DFT results

Within r²SCAN molecular dynamics, the recoil ejection of GeF from the surface of initially bare Ge(100), with buckled dimers (p(2×2)), then modified (added F: 4.7 per nm²) (kick along the outward normal to the group GeF as a whole, which has 3 Ge-Ge bonds to the surface and whose Ge lies 1.64 Å below the highest atom, 1.28 nm² cell at 0 K, one trajectory after a recoil of 6.046 eV) is found to have a maximum atomic displacement in the slab as the GeF clears the surface of 1.34 angstrom.
The recoil ejection of SiH3 from the surface of initially bare Si(111), with adatoms and rest atoms (2×2), then modified (added H: 15.6 per nm²) (kick along the outward normal to the group SiH3 as a whole, which has 1 Si-Si bond to the surface and whose Si lies 0.73 Å below the highest atom, 1.54 nm² cell at 0 K, one trajectory after a recoil of 3.928 eV) was studied in r²SCAN molecular dynamics, where its maximum atomic displacement in the slab as the SiH3 clears the surface equals 1.50 angstrom.